Computed values

compound & space group & system & theory & remark & result & measured \\
\hline
MnP-type PtGe & Pnma & +2.25% shear strain between [001] and [010] & SevenNet-l3i5 (machine-learned potential) & - & E_strain 0.666 meV/atom; shear stress 0.551 GPa & - \\
Cu1 Li1 S1 & F-43m & at p = 8 GPa & PBEsol+U & - & calculated VBM–CBM gap 1.9 eV & Cu1 Li1 S1 (phase not stated): optical gap = 2.0 eV (indirect transition assumed, sputtered film, optical transmission and reflection) \\
C4 Ge7 Sn1 & P3m1 & - & DFT (LDA) & doubtful: it includes the strain energy of another functional's geometry & enthalpy of formation 0.7 eV/atom & - \\
TiSi2O6 & C222 & +1.5% biaxial strain in the (001) plane, other dimensions held & DFT-PBE & doubtful & harmonic average of the effective mass of holes over crystal directions 2.265 m_e & - \\
Cd5SeTe4 & R3m & -1.6% biaxial strain in the (0001) plane & MACE-MPA-0 (machine-learned potential) & - & volume per atom 35 Å³/atom & - \\
Cd2 S1 Se3 Sn2 & R3m & (10-10) plane strained biaxially by +2% & PET-MAD-S 1.6 (machine-learned potential) & - & E_strain 5.390 meV/atom; mean in-plane normal stress in the tension-positive convention 1.560 GPa & - \\
Co1 Fe1 O4 Tl1 & Pnma & - & PBE+U & - & calculated gap between occupied and unoccupied bands at the sampled k-points (may overestimate the band gap, reported as 0 below 0.1 eV) 0.17 eV & - \\
In2AlBSb4 & Cm & - & PET-OMAD-S (machine-learned potential) & - & lowest Γ-point phonon frequency excluding acoustic modes (imaginary reported as negative) 26.38 cm⁻¹ & - \\
Ca3 O9 Sn1 Ti2 & Cmmm & - & LDA+U & - & volume per atom 12 Å³/atom & - \\
Si11 Sn1 & P3m1 & in the unit cell of GeSi11 & DFT-PBEsol & doubtful & average DOS within approximately ±0.4 eV of the Fermi level 0.081 states/eV per atom & - \\
Sc5AlN6 & C2/m & +2% biaxial strain in the (001) plane & SevenNet-0 (machine-learned potential) & - & E_strain 9.747 meV/atom; mean in-plane normal stress in the tension-positive convention 6.859 GPa & - \\
tetragonal lead titanium oxide & P4mm & (110) plane strained biaxially by +3% & DFT-PBEsol & - & cell parameter a 3.906 Å; mass density 7.651 g cm⁻³; average nearest-neighbour interatomic distance 1.998 Å; min. Pb–1NN distance 2.495 Å; longest Pb bond length in the first coordination shell 2.889 Å; out-of-plane strain normal to (110) -1.480 % & unstrained PbTiO3 (P4mm): density = 7.9 g/cm³ (single crystal); unstrained PbTiO3 (tetragonal perovskite, P4mm): a = 3.895, c = 4.146 Å (298 K) \\
Hf2 La1 Na1 O6 & Fm-3m & - & DFT-r2SCAN & - & volume per atom 14 Å³/atom & - \\
AuCu2Bi3 & P-3m1 & on the lattice of AuCu2Sn3 & LAK & - & calculated VBM–CBM gap 0.0 eV & - \\
O6 Sc1 Y3 & R-3 & - & DFT-PBE & - & volume per atom 14 Å³/atom & - \\
In2AsSb & P-4m2 & - & PET-OMat-S (machine-learned potential) & - & Hill-averaged shear modulus GH 21.08 GPa; VRH Young's modulus 54.28 GPa; elastic constant C11 76.32 GPa; elastic constant C12 19.75 GPa; elastic constant C13 33.09 GPa; elastic constant C33 59.06 GPa & - \\
Pb1 Si1 Sn2 & Pmm2 & +1.5% uniaxial strain parallel to [010] & DFT-PBEsol & - & longest Pb bond length in the first coordination shell 2.867 Å; avg. transverse strain εT -0.449 % & - \\
Cs1 I6 Rb1 Sn1 & F-43m & +2.25% uniaxial strain parallel to [111] & DFT-HSE06 & - & calculated direct gap Eg,dir 0.737 eV & - \\
PbCl2 (lead dichloride) & P4_2/mnm & - & DFT-PBE & - & electron effective mass 0.63 m_e & - \\
Nb1 W1 & Cmme & - & MACE-MPA-0 (machine-learned potential) & - & enthalpy of formation 0.0 eV/atom & - \\
Ga2 In1 N3 & P3m1 & - & DFT-PBEsol & - & volume per atom 13 Å³/atom & - \\
Co2 Si2 Zr1 & I4/mmm & (110) plane strained biaxially by -3% & DFT-PBEsol & - & average DOS within approximately ±0.2 eV of the Fermi level 0.571 states/eV per atom & - \\
Ag1 In1 & P-6m2 & - & MACE-MPA-0 (machine-learned potential) & - & enthalpy of formation 0.0 eV/atom & - \\
Al1 In1 P2 & P-4m2 & - & DFT-PBEsol & - & cell parameter a 4.008 Å; c-axis length 5.665 Å; mass density 3.718 g cm⁻³; average nearest-neighbour interatomic distance 2.420 Å; min. P–1NN distance 2.385 Å; longest P bond length in the first coordination shell 2.527 Å & - \\
C1 Pb1 Sn1 V1 & Pmm2 & - & DFT-PBE & - & volume per atom 23 Å³/atom & - \\
Cd1 Mn1 S2 & Cm & -2.4% strain along [010], no Poisson relaxation & DFT (LDA) & - & highest spin magnetic moment among all atomic sites 4.423 μB & - \\
Au2AsPO8 & C2 & - & PBEsol+D3(BJ) & - & electron effective mass 2.95 m_e & - \\
LiInO2 (lithium indate) & Cmmm & - & DFT-PBEsol & - & harmonic average of the effective mass of holes over crystal directions 0.971 m_e & - \\
Ge3 Sn1 & P-4m2 & -1% uniaxial strain parallel to [110] & DFT-PBEsol & - & avg. transverse strain εT 0.307 % & - \\
As2 Mg1 O8 Si1 & Amm2 & -1% uniaxial strain parallel to [010] & DFT-r2SCAN & - & cell parameter a 5.805 Å; unit-cell parameter b 6.331 Å; c-axis length 7.256 Å; mass density 4.112 g cm⁻³; average nearest-neighbour interatomic distance 1.713 Å; min. Si–1NN distance 1.797 Å & - \\
Nb1 Ni6 V1 & C2/m & - & DFT-PBEsol & - & average DOS within approximately ±0.2 eV of the Fermi level 0.531 states/eV per atom & - \\
LaCo5 & Cccm & -3.6% uniaxial strain along [010], other dimensions held & CHGNet 0.3.0 (machine-learned potential) & - & E_strain 9.779 meV/atom; uniaxial stress (tension positive) -6.055 GPa & - \\